Simulation summary

HSE06 on r2SCAN+rVV10 geometries predicts that ZrO2 + 6.25 at.% Si (cation basis), orthorhombic Pbca, antipolar (clamped to the polar phase's (111) plane at +3% biaxial strain, in its own lowest orientation, one quasi-random Zr30Si2O64 cell) (remark: not checked against measurements) has an energy relative to the monoclinic film of 97.5 meV per formula unit.